Formula	Space group	System	Method	Remark	Result
Ti2LuNaO6	Amm2	under an applied pressure of 5 GPa	GGA-PBE	doubtful: the k-points may have missed a band edge, or a crossing of bands	mean electron mass 1.57 electron masses
GaIn	R-3m	-	GGA-PBEsol	doubtful: the k-mesh, or the interpolation on it, may be too coarse	mean distance to the nearest neighbour 3.020 Å; lattice constant a 3.292 Å; lattice constant c 14.08 Å; shortest distance from Ga to another atom 3.020 Å
AuCu3-type In3Y	-	-	vdW-DF-cx	-	density of states within about 0.2 eV of the Fermi level 0.435 states/eV per atom; mean Fermi velocity 7.435 10⁵ m/s; shear modulus (Hill average) 30.44 GPa; Young's modulus (Hill average) 78.40 GPa; elastic constant C11 97.58 GPa; elastic constant C12 43.49 GPa
GaInN2	P3m1	-	AM05	-	volume 13.6 Å³ per atom